Simulation summary

spin-polarised G0W0@r²SCAN predicts that monoclinic F5Na2Pd (C2/m, No. 12) (start: r²SCAN) has a r²SCAN-based G₀W₀ offset of the lowest unoccupied d level above the conduction band edge of 0.00 eV.

spin-polarised G0W0@r²SCAN gives monoclinic NiO4Te (P21/c, No. 14) (start: r²SCAN) a r²SCAN-based G₀W₀ offset of the lowest unoccupied d level above the conduction band edge of 1.65 eV.